Computed values

## C11H13F3O7 in P21, no. 4
r2SCAN+rVV10 results
mean Bader charge (C): 0.83 e
mean Bader charge (H): 0.09 e
mean Bader charge (O): -1.18 e
mean Bader charge (F): -0.67 e

## ScMgRh2 in P4/mmm
r2SCAN results
mean Bader basin volume (Sc): 9.8 Å³
mean Bader basin volume (Mg): 5.3 Å³
mean Bader basin volume (Rh): 23.7 Å³